## Au (Fm-3m), Si migration by the vacancy mechanism, on Au's site, paired with a vacancy of Au
PBEsol on r2SCAN geometries results
remark: not checked against measurements; the host rearranges differently round the pair and the lone vacancy
solute-vacancy binding energy (positive if they attract): -0.05 eV

## hydroxylated α-Al2O3(0001), with 15.3 bridging OH per nm², N atom (in C12H29N3Ta; bonded to C and Ta) of the adsorbed product of the step O-H* + Ta(NtBu)(NEt2)3 → O-Ta(NtBu)(NEt2)2* + HNEt2, coverage 0.73 per nm²
HSE06 ΔSCF on r2SCAN+rVV10 geometries results
remark: not checked against measurements; the product may have lower forms
core-level N 1s binding-energy shift (relative to N bonded to C and Ta in gaseous Ta(NtBu)(NEt2)3): -1.24 eV

## rutile TiO2 codoped with 1 Dy_Ti and 1 Ta_Ti per 16 f.u., space group Cm, lowest-energy configuration sampled, fully relaxed at zero pressure
r2SCAN+rVV10 results
remark: not checked against measurements; the rutile cell can't hold a distortion that may lower it
mean bond length of Ti: 1.956 Å
shortest bond of Ti: 1.858 Å
effective coordination number of Ti: 5.9
largest displacement of Ti from its ideal site: 0.12 Å
mean bond length of Dy: 2.188 Å
shortest bond of Dy: 2.160 Å

## 6-layer WSe2 stacked AbA BcB AbA BcB CaC AbA from bottom to top, stacking order: bottom → top, anions: uppercase
r2SCAN+rVV10 results
remark: not checked against measurements
valence band maximum relative to the vacuum above (at Γ): -5.139 eV
share of the valence band maximum on layer 1 from the bottom: 1 %
share of the valence band maximum on layer 2 from the bottom: 4 %
share of the valence band maximum on layer 3 from the bottom: 12 %
share of the valence band maximum on layer 4 from the bottom: 29 %
share of the valence band maximum on layer 5 from the bottom: 40 %

## transition state of the gas-phase ligand exchange SiH3N(CH3)2 + SiH(CH3)3 → SiH4 + Si(CH3)3(N(CH3)2), singlet reaction channel
ωB97X-D3(BJ) results
Si-N distance (forming bond): 2.04 Å
Si-N Mayer bond order (forming bond): 0.56

## InP (P63mc, #186), hexagonal wurtzite, tensile loading parallel to [2-1-10], cell otherwise free to deform
r2SCAN results
distance between the In-P neighbours that the load stretches most (at 27.5% tensile strain): 2.827 Å
distance between the In-P neighbours that the load stretches most (at 28.1% tensile strain): 2.822 Å

## ordered In0.25Al0.75P (P-43m, #215), interstitial B atom, chemically ordered alloy, elemental reservoirs (Δμi = 0 for all species)
rev-vdW-DF2 with HSE06 band edges results
remark: a lower state may be missing; not checked against measurements
formation energy with Fermi level in mid gap: 3.39 eV
most stable charge with Fermi level in mid gap: 1 e

## baddeleyite (ZrO2), C-C pair (C_O–C_O), charge -1, spin 1/2, on the O site with 4 Zr at a mean 2.21 Å and the O site with 3 Zr at a mean 2.09 Å, about C1 symmetry, nucleus: Zr with 6 O at 2.08 to 2.29 Å and 1 C at 2.38 Å, 3.72 Å from the atom with the most spin
DD-PBE0 on HSE06 geometries results
remark: hardly checked against measurements for such a metal; this charge is never the stable one; much of the isotropic part may be the PAW potential's error; the isotropic part is numerically unsure by about 3 MHz; the orbital term is left out, and may be large; the isotropic part lacks core polarization
isotropic ⁹¹Zr hyperfine coupling a: 0.91 MHz

## a-Si3N4 terminated by F (4.3 nm⁻²) and NH (4.3 nm⁻²), F atom (in F5W; bonded to W; one of 5 alike) of reacted WF6 (split into F5W (on N) and F (on Si)), coverage = 0.86/nm2
HSE06 ΔSCF on r2SCAN+rVV10 geometries results
remark: its lab check passed, but had no case like this; one small patch, and a learned potential made the glass; the surface is metastable, as it has a lower form; other products may be lower; less sure, as electrons probably drifted into a level that the hole pulls down
core-level F 1s binding energy (from the vacuum level of the adsorbate-free surface, calibrated to one measured line): 690.75 eV

## Co2PdTa4Se12 (C2/m, #12), r²SCAN geometry, b < a < c setting
r2SCAN results
remark: without dispersion, so weakly bound layers or chains may lie too far apart; its Fermi surface is small, so slight doping could change this greatly
mean Fermi velocity: 5.17 ×10⁵ m/s

## GaAs(110) slab, initially bare, with O surface coverage of 2.2 atoms per square nanometre, 1.35 nm² surface cell
HSE06//r2SCAN+rVV10 results
remark: a rebuilt layer, which a real surface needn't reach; r2SCAN+rVV10 missed its lab check on level shifts
highest occupied level of the slab's upper half (relative to vacuum): -5.21 eV
lowest unoccupied level of the slab's upper half (relative to vacuum): -3.68 eV

## amorphous In-Ga-Zn oxide (In:Ga:Zn = 2:3:1), O atom (bonded to 1 In and 3 Ga; 3.83 Å from the defect) at interstitial H (charge -1; as H on metal; nearest metals Ga at 1.5 Å, Ga at 2.5 Å, Ga at 2.7 Å, In at 2.9 Å and In at 3.2 Å)
r2SCAN results
remark: not checked against measurements; a learned potential made the glass; usually not the lowest form at this charge; without the cell's charged background, about 0.2 eV higher per unit of positive charge; with the core hole its sign may differ
initial-state O 1s binding-energy shift (relative to its element's mean in the defect-free film): 0.41 eV
initial-state O 1s binding-energy shift (relative to the same atom without the defect): -0.04 eV